Calculated properties

| Crystal | Theory | Valence offset (film less substrate) [eV] | Conduction offset (film less substrate) [eV] |
|---|---|---|---|
| F-43m ZnS(110) on Pbam Ca2SnO4(101) | r²SCAN+rVV10 with HSE06 band edges | 1.16 | 0.0878 |